[G₀W₀@r²SCAN] AlZr4C3 [No. 194], start: r²SCAN: Z(EF) from r2SCAN-based G0W0 = 0.72, G0W0/r2SCAN relative band narrowing at EF = -3 %, occupied bandwidth from G₀W₀ on top of r²SCAN = 6.98 eV
[G₀W₀@r²SCAN] Pb4Sb3 [No. 166], start: r²SCAN: Z(EF) from r2SCAN-based G0W0 = 0.74, G0W0/r2SCAN relative band narrowing at EF = 0.00 %, occupied bandwidth from G₀W₀ on top of r²SCAN = 11.68 eV